Calculated properties

Q: What does HSE06 give for the tetragonal GaIn2P2Sb (100) surface (I-4m2) (6.3 Å thin film)?
A: The calculated minimum vertical band gap is 0.902 eV.

Q: What does PBEsol give for the monoclinic Ba5Bi2O2 (001) surface (C2/m) (15.5 Å thin film)?
A: The calculated minimum vertical band gap is 0.959 eV.

Task: estimate the HISS+SOC result for CsOsNO3 (Pnma).
Answer: calculated minimum vertical band gap 5.088 eV

Q: What does HSE06 give for tetragonal BaCaOSb2Sr2 (I4mm)?
A: The calculated minimum vertical band gap is 1.540 eV.

Task: estimate the HSE06 result for the (11-20) surface of Ge6SiC (R3m) (3.8 Å film).
Answer: calculated minimum vertical band gap 1.164 eV

Q: What does N12-SX give for a (10-10)-cut slab of AuCaSb (thickness: approx. 8 Å)?
A: The calculated minimum vertical band gap is 0.607 eV.

Task: estimate the PBEsol result for the cubic PRhSe (001) surface (P213) (11.6 Å thin film) (remark: doubtful: the gap is so narrow that the bands may be crossed or inverted).
Answer: calculated minimum vertical band gap 0.158 eV

Q: What does HSE06 give for the triclinic CaNbO4 (110) surface (P-1) (11.2 Å thin film)?
A: The calculated minimum vertical band gap is 4.590 eV.

Task: estimate the MS1 result for the tetragonal Ca4O5Zn (110) surface (I4) (10.4 Å thin film).
Answer: calculated minimum vertical band gap 2.477 eV

Q: What does rev-vdW-DF2 give for a two-dimensional structure of orthorhombic MoSTe (Pmmn) (thickness 1 layer)?
A: The calculated minimum vertical band gap is 1.298 eV.

Q: What does HSE06 give for HfTi2SiO8 (Cmm2)?
A: The calculated minimum vertical band gap is 3.410 eV.

Task: estimate the sX-LDA result for the cubic CaNaP (110) surface (F-43m) (14.2 Å thin film).
Answer: calculated minimum vertical band gap 1.709 eV

Q: What does HISS give for the monoclinic Sn2SrTe3 (010) surface (C2/m) (13.7 Å thin film)?
A: The calculated minimum vertical band gap is 0.486 eV.

Q: What does PBEsol give for the tetragonal As4BeMgSn2 (100) surface (I-4) (14.4 Å thin film)?
A: The calculated minimum vertical band gap is 0.916 eV.

Measurements on GaP (F-43m) find a smallest direct gap of 2.74 eV (gap at the Γ point).
Q: What does HSE12 give for GaP (P42/mnm)?
A: The calculated minimum vertical band gap is 2.372 eV.

Task: estimate the evGW0@r2SCAN result for HfSiC2 (Pmc21).
Answer: calculated minimum vertical band gap 0.996 eV